compound	system	functional	remark	isotropic hyperfine coupling constant of ¹⁷⁷Hf [MHz]	axial part (A∥ − A_iso)/2 of the ¹⁷⁷Hf hyperfine tensor [MHz]
m-HfO2	Cu_i-Y_Hf associate, charge -1, spin 1/2, about C1 symmetry, nucleus: Hf with 7 O at 2.02 to 2.32 Å and 1 Cu at 2.57 Å, 2.57 Å from the atom with the most spin	DD-PBE0 on HSE06 geometries	hardly checked against measurements for such a metal; this charge is never the stable one; the orbital term is left out, and may be large; the isotropic part lacks core polarization	28.7	7.62